Calculated properties

B3LYP-D4/C-PCM with no outer waters predicts that the [Co(C2H3O2)(H2O)5]²⁺ complex in water (octahedral, singlet, ligand bound by 1 carboxyl O; ligand, in any protonation state: acetate) has a cobalt–carboxyl oxygen bond length of 1.874 Å, a shortest bond distance between cobalt and an aqua ligand of 1.901 Å and a largest Co–Ow bond distance of 1.947 Å. B3LYP-D4/C-PCM with no outer waters predicts that aqueous [Co(C4H5O6)(H2O)4]⁺ (octahedral, quartet, ligand bound by 1 alcohol OH and 1 carboxyl O, protonated at alcohol O, carboxyl O and coordinated alcohol O; ligand, in any protonation state: L-tartrate) has a cobalt–carboxyl oxygen bond length of 2.041 Å, a bond length from Co to the ligand's alcohol OH of 2.158 Å, a shortest bond distance between cobalt and an aqua ligand of 2.106 Å and a largest Co–Ow bond distance of 2.145 Å. B3LYP-D4/C-PCM with no outer waters gives the monocation [Co(C2H4NO2)(H2O)4]⁺ in water solution (octahedral, quartet, ligand bound by 1 amine N and 1 carboxyl O; ligand, in any protonation state: glycinate) a cobalt–carboxyl oxygen bond length of 2.068 Å, a cobalt–amine nitrogen bond length of 2.127 Å, a shortest bond distance between cobalt and an aqua ligand of 2.133 Å and a largest Co–Ow bond distance of 2.162 Å. B3LYP-D4/C-PCM with no outer waters gives the water-solvated [Co(C3H5NO2S)(H2O)3] complex (octahedral, quartet, ligand bound by 1 amine N, 1 carboxyl O and 1 thiol S; ligand, in any protonation state: L-cysteinate) a cobalt–carboxyl oxygen bond length of 2.137 Å, a cobalt–amine nitrogen bond length of 2.155 Å, a bond length from Co to the ligand's thiol S of 2.365 Å, a shortest bond distance between cobalt and an aqua ligand of 2.197 Å and a largest Co–Ow bond distance of 2.208 Å.